Within r²SCAN+D3(BJ), a two-dimensional structure of WMoSSe3 [P21/m] (thickness 1 layer) (remark: doubtful) is found to have a CBM depth below vacuum of 4.04 eV.
The point defect Na(Ba) (site 1 of 2) in hexagonal BTO [P63/mmc] (1 of 6 replaced) was studied in DFT (PBEsol), where its calculated widest gap in the density of states around EF equals 1.723 eV and its calculated HOMO-LUMO energy gap ΔEHL equals 0.000 eV. Experiment gives undoped BaTiO3 (perovskite, P4mm) a band gap of 3.3 eV (approximate).
Within PET-MAD-S 1.6 (machine-learned potential), Al7GaN4P4 [P1] is found to have a G_Hill of 76.44 GPa, a VRH Young's modulus of 191.4 GPa, a highest zone-center phonon frequency of the computed cell of 658.7 cm⁻¹, an enthalpy of mixing ΔH_mix from the Cm end members Ga2NP and Al2NP of 17.95 meV atom⁻¹, a Poisson's ratio (Hill) of 0.252 and a Vickers hardness predicted by an empirical model of 11.54 GPa.
a (101)-oriented BaIn2Te4 surface [P4/nbm] (film 13.6 angstroms in thickness) was studied in DFT-LDA, where its ionization energy equals 5.45 eV.
Within r²SCAN+rVV10, PtNi2Te3S3 [R3] is found to have a cell volume per atom of 19.4 Å3/atom.
Within HSE06 hybrid DFT, the (010) surface of IrP2 (iridium diphosphide) [P21/c] (film 11.6 angstroms in thickness) is found to have an ionization energy of 5.41 eV.
The (110) surface of Heusler ScPd2Sn [Fm-3m] (9.2 Å film) was studied in DFT (PBEsol), where its mean density of states in a window of roughly ±0.2 eV centred on EF equals 0.638 states/eV per atom.
a (11-20)-oriented InSnBi surface [P3m1] (film 6.8 angstroms in thickness) was studied in DFT (PBEsol), where its calculated E_gap equals 0.00 eV.
Within HSE06 hybrid DFT, the point defect Ga(Cd) (site 6 of 7) in MgCd7SSe7 [P3m1] (1 of 21 replaced) is found to have a calculated HOMO-LUMO energy gap ΔEHL of 0.000 eV.
Pd2Au5Ag [Pbam] was studied in DFT-LDA, where its mean density of states in a window of roughly ±0.4 eV centred on EF equals 0.382 states/eV per atom.
The point defect W(Sn)× (site 2 of 2) in WPd12Sn3 [P4/mmm] (32-site supercell, all Δμ = 0 relative to the elemental phases) was studied in SevenNet-l3i5 (machine-learned potential), where its energy of formation equals 2.01 eV.
The point defect Cd(Ti) in TiRuO3 [P21/m] (1 of 8 replaced) was studied in r²SCAN+D3(BJ), where its cell spin magnetic moment equals 2 Bohr magnetons and its largest local magnetic moment (spin contribution) equals 0.907 Bohr magnetons.